DFT results

r²SCAN+rVV10 run on Ag₃NbS₄ (I4̄3m) finished: conduction-band effective mass = 0.51 m0
TASK run on F₂K₅RbTe₂ (I4/mmm) finished: conduction-band effective mass = 0.46 m0
rVV10 run on BaO₆Se₂ (R3) finished: conduction-band effective mass = 1.49 m0
vdW-DF2 run on LaPSeSr (R3m) finished: conduction-band effective mass = 0.44 m0
SCAN+rVV10 run on As₃CsMg₄ (P4/mmm) finished: conduction-band effective mass = 0.35 m0
TM run on Hg₂Mg₂S₃Se (Pmm2) finished: conduction-band effective mass = 0.15 m0
optB88-vdW run on Mg2CdHgZnSe5 (Cm) finished: conduction-band effective mass = 0.11 m0
DFT (LDA) run on GeLi₂PbS₃Se (Cm) finished: conduction-band effective mass = 0.37 m0